The (11-20) surface plane of CsLi2BiBr6 (cesium lithium bismuth bromide) (space group R-3) (10.4 Å thick) was studied in hybrid DFT (HSE06), where its CBM depth below vacuum equals 3.53 eV.

Within DFT (PBEsol), Sc replacing Zr (ScZr) in Zr-Nb-Al compound ZrNbAl4 (space group F-43m) (1 out of 4) is found to have a mean density of states in a window of roughly ±0.4 eV centred on E_F of 0.390 states/eV per atom.

Within MACE-MPA-0 (machine-learned potential), Cd2Hg2SeTe3 (space group P-4m2) is found to have a K_0 of 35 GPa.

Within HISS, InB2P2As (11-20) (space group P3m1) (3.5 Å thick) (remark: doubtful: this k-mesh is coarse for a metal) is found to have an IP of 6.18 eV.

CdHg2Zn2Te5 (cadmium mercury zinc telluride) (space group C2) was studied in DFT (PBEsol), where its Debye temperature (elastic) equals 170.3 K.

ZrP2O7 (001) (space group Pnnm) (8.2 Å thick) was studied in SevenNet-0 (machine-learned potential), where its γ_surf equals 1.18 J m-2.

Within DFT (r2SCAN), a neutral Mo-on-Ti antisite defect (MoTi) in Ti-Mo-Sn compound TiMoSn (space group I4/mmm) (30 atoms per supercell) is found to have a mean density of states in a window of roughly ±0.4 eV centred on E_F of 0.746 states/eV per atom.

Within DFT (r2SCAN), the (11-20) surface of In5NP4 (space group R3m) (6.1 Å film) is found to have a CBM depth below vacuum of 4.33 eV.

Within r2SCAN+rVV10, the (010) surface plane of Ni-Al compound Ni7Al3 (space group C2/m) (3.6 Å thick) is found to have a work function φ of 4.75 eV.

Within HISS, Cr substituting for Fe (4-fold site) in H3Fe2O3Cl (space group R-3m) (1 in 8) is found to have a calculated max. energy gap near E_F of 4.390 eV, a calculated ε(lowest unoccupied) − ε(highest occupied) of 4.390 eV, a net spin magnetization integrated over the cell of 32 μ_B and a maximum local spin moment of 3.621 μ_B.

Within DFT (PBEsol), the (100) surface plane of KNa4I5 (potassium sodium iodide) (space group Immm) (9.2 Å thick) is found to have a CBM depth below vacuum of 2.30 eV.

Within PET-OMat-S (machine-learned potential), Fe6GaGe (space group Fm-3m) is found to have an aggregate shear-wave velocity V_S of 2.797 km s⁻¹ and a Debye temperature (elastic) of 405.1 K.

The (11-20) surface plane of Ru-Ir-Co compound Ru2IrCo4 (space group R3m) (6.5 Å thick) was studied in DFT (r2SCAN) (remark: doubtful), where its γ_surf equals 2.60 J m-2.

Within TM, a neutral Ga-on-Sc antisite defect (GaSc) (next to 4 Cu, 1 Ga, 3 Ru and 6 Sc) in Sc-Ru-Cu-Ga compound Sc4RuCu2Ga (space group R-3m) (relative to the pure elements, supercell of 32 atoms) (remark: doubtful: it includes the strain energy of another functional's geometry) is found to have a defect formation energy of 0.40 eV.

Within DFT (PBEsol), RaSr2F6 (radium strontium fluoride) (space group I4/mmm) (remark: doubtful) is found to have a hole effective mass m_h* harmonically averaged over directions of 3.291 m_e.

Within PET-OMAD-S (machine-learned potential), neutral interstitial Se (Se_{i}) in Cd3Hg2Se5 (cadmium mercury selenide) (space group Cm) (relative to the pure elements, supercell of 30 atoms) is found to have a defect formation energy of 1.35 eV.

Within DFT (r2SCAN), Ru2NiGeSi2 (110) (space group P4/mmm) (6.3 Å thick) is found to have a mean density of states in a window of roughly ±0.2 eV centred on E_F of 0.459 states/eV per atom.

Within DFT-LDA, KYTe4 (space group P4/nbm) is found to have a highest Γ-point phonon frequency of the simulation cell of 170.5 1/cm.

Within DFT-LDA, TaMnTe2 (space group P21/c) is found to have a mean density of states in a window of roughly ±0.4 eV centred on E_F of 0.765 states/eV per atom.

FrNa2LiCu2P2 (space group C2/m) was studied in DFT (PBEsol), where its cell volume per atom equals 23.5 Å3/atom.

Within HISS, CuC4N2H4Cl2 (space group C2/m) is found to have a net magnetization of 0.08 Bohr magnetons per atom.

The (100) surface plane of Ga2Al3O8 (gallium aluminum oxide) (space group C2/m) (9.0 Å thick) was studied in DFT (r2SCAN), where its mean density of states in a window of roughly ±0.2 eV centred on E_F equals 0.599 states/eV per atom.

Pd replacing Au (PdAu) in W-Pt-Au compound WPt6Au (space group P4/mmm) (1 out of 4) was studied in DFT (r2SCAN), where its mean density of states in a window of roughly ±0.4 eV centred on E_F equals 0.718 states/eV per atom.

Within DFT (r2SCAN), the (100) surface plane of Ca-Pd-Cd compound CaPdCd (space group Pnma) (10.8 Å thick) is found to have a γ_surf of 1.13 J m-2.

Within DFT (PBEsol), the (100) surface plane of In4AlSb5 (indium aluminum antimonide) (space group I-4m2) (4.6 Å thick) is found to have an IP of 4.86 eV.

Within DFT (r2SCAN), a neutral Ge-on-B antisite defect (GeB) in Ba2Ir2BGe2 (space group C2/m) (28 atoms per supercell) is found to have a mean density of states in a window of roughly ±0.4 eV centred on E_F of 0.392 states/eV per atom.

A neutral Ti-on-Al antisite defect (TiAl) in Ti2MoAlC2 (titanium molybdenum aluminum carbide) (space group P63mc) (relative to the pure elements, supercell of 48 atoms) was studied in DFT (PBEsol), where its defect formation energy equals 0.99 eV.

An isolated sheet of VSe2 (vanadium selenide) was studied in DFT (PBEsol) (remark: doubtful: the moment doesn't fit the electron count, so bands are partly filled on this k-mesh), where its maximum local spin moment equals 0.882 μ_B.

Within r2SCAN+SOC, a neutral P vacancy defect (VP) (5-fold site) in Ca2Pt7CuP3 (calcium platinum copper phosphide) (space group I-4m2) (26 atoms per supercell) (remark: doubtful: the cell's symmetry or starting geometry may have kept it from a lower structure) is found to have a mean density of states in a window of roughly ±0.4 eV centred on E_F of 0.508 states/eV per atom.

The (010) surface plane of FeTi2Si2 (iron titanium silicide) (space group C2/m) (3.7 Å thick) was studied in hybrid DFT (HSE06) (remark: doubtful: it includes the strain energy of another functional's geometry), where its γ_surf equals 2.60 J m-2.

the Cu-Sn compound CuSn2 (space group Fm-3m) was studied in DFT (PBEsol), where its cell volume per atom equals 21.7 Å3/atom.

Bi replacing Sb (BiSb) in RbKNaSb (rubidium potassium sodium antimonide) (space group F-43m) (1 out of 8) was studied in DFT (PBEsol), where its substitution energy E_sub equals 0.12 eV.